First-principles data

Al₂O₃/Ge(001) interface, Ge dangling bond (backed by three Ge) with N in place of the Ge (charge 0; 1.2 Å into the Ge from the interface; nearest its centre are N at 0.0 Å, Ge at 1.9 Å and Ge at 1.9 Å) in a stack; PBEsol on HSE06 geometries (remark: atoms' shifts narrowly missed their lab check; one small model of the interface); initial-state ΔBE(Ge 2p) due to the defect (avg. of 2 atoms, lower ΔBE of 2 site types 1.9 Å from defect center) 0.30 eV; defect-induced Ge 2p XPS binding energy shift in the initial-state approximation for the one atom of the higher-valued of 2 types located 1.9 Å from the center of the defect 0.40 eV; initial-state contribution to the defect-induced O 1s binding-energy shift of an atom 3.2 Å from the defect's center 0.30 eV; defect-induced initial-state Ge 2p binding-energy shift averaged over 2 atoms 3.3 Å from the defect center -0.04 eV; initial-state contribution to the defect-induced O 1s binding-energy shift of an atom 3.5 Å from the defect's center -0.11 eV; defect-induced initial-state Ge 2p binding-energy shift averaged over 2 atoms 3.6 Å from the defect center 0.04 eV
GeO₂/Ge(001) interface, O vacancy (charge 0; 2.6 Å into the amorphous GeO2 from the interface; nearest its centre are Ge at 1.5 Å, Ge at 1.6 Å and O at 2.5 Å) in a stack; PBEsol on HSE06 geometries (remark: atoms' shifts narrowly missed their lab check; one small model of the interface); defect-induced initial-state Ge 2p binding-energy shift for one atom 3.7 Å from the defect center (lower-valued of 2 site types at that distance) -0.01 eV; defect-induced Ge 2p XPS binding energy shift in the initial-state approximation for the one atom of the higher-valued of 2 types located 3.7 Å from the center of the defect 0.15 eV; initial-state contribution to the defect-induced Ge 2p binding-energy shift of an atom 4.0 Å from the defect's center 0.04 eV
SiO₂ on Si₀.₇₅Ge₀.₂₅(001) biaxially strained to the Si lattice constant, Si vacancy (charge 0; 8.9 Å into the Si0.75Ge0.25 from the interface; nearest its centre are Ge at 2.0 Å, Si at 2.0 Å and Si at 2.0 Å) in a stack; PBEsol on HSE06 geometries (remark: atoms' shifts narrowly missed their lab check; one small model of the interface; the alloy is an ordered stand-in); initial-state contribution to the defect-induced Ge 2p binding-energy shift of an atom 2.0 Å from the defect's center 0.22 eV; defect-induced initial-state Si 2p binding-energy shift for one atom 2.0 Å from the defect center (lower-valued of 2 site types at that distance) 0.34 eV; defect-induced Si 2p XPS binding energy shift in the initial-state approximation for the one atom of the higher-valued of 2 types located 2.0 Å from the center of the defect 0.54 eV; initial-state contribution to the defect-induced Si 2p binding-energy shift of an atom 2.1 Å from the defect's center 0.27 eV; initial-state contribution to the defect-induced Ge 2p binding-energy shift of an atom 3.5 Å from the defect's center 0.09 eV; initial-state ΔBE(Ge 2p) due to the defect (avg. of 2 atoms, lower ΔBE of 2 site types 3.6 Å from defect center) 0.02 eV